DFT results

HfZrS2Te2 [#164] ((0001) in-plane biaxial strain of +1.5%) was studied in rVV10, where its lowest optical phonon at the zone centre (negative if imaginary) equals 25.07 cm⁻¹.
Within BEEF-vdW, wurtzite CdSe ((10-10) in-plane biaxial strain of +0.5%) is found to have an energy relative to the unstrained cell of 0.165 meV/atom and a mean in-plane stress, positive in tension of 0.297 GPa.
Within MS-B86bl, TaPd [#129] ([100] axis strained by +1.6%, remaining dimensions unchanged) is found to have a computed band gap of 0.00 eV.
Within MACE-MPA-0 (machine-learned potential), Mo4WRu3 [#123] (remark: without LO-TO splitting) is found to have a top optical phonon of 181 cm-1.
Within EAM (force field), PtAu4 [#87] ((100) in-plane biaxial strain of -0.75%) is found to have an energy relative to the unstrained cell of 0.980 meV/atom and a mean in-plane stress, positive in tension of -1.165 GPa.
HfNbSi2C4 [#156] ((0001) in-plane biaxial strain of -0.75%) was studied in r2SCAN, where its volume equals 12.5 Å³/atom.
Within DD-r2SCANH+SOC, CaMgSbCl [R-3m] is found to have a computed band gap of 2.44 eV.
HfInSn [Cmcm] was studied in r2SCAN, where its density equals 10.25 g/cm³, its mean distance to the nearest neighbour equals 2.956 Å, its lattice constant a equals 4.153 Å, its lattice constant b equals 15.38 Å, its lattice constant c equals 4.178 Å and its mean distance from the Hf site to its 12 nearest neighbours equals 3.182 Å.
Within r2SCAN+rVV10, Ge3SbGaTe6 [#160] is found to have a density of states within about 0.4 eV of the Fermi level of 0.302 states/eV per atom.
Within rev-vdW-DF2, ruarsite (RuAsS) [P21/c] is found to have a volume of 16.6 Å³/atom.
Within PBEsol, Fr3CsBr4Cl4 [#38] is found to have a mean electronic relative permittivity of 3.353 and a long-wavelength refractive index (mean over directions) of 1.831.
Within SevenNet-l3i5 (machine-learned potential), Rb2PdCuF6 [#225] is found to have a volume of 15.3 Å³/atom.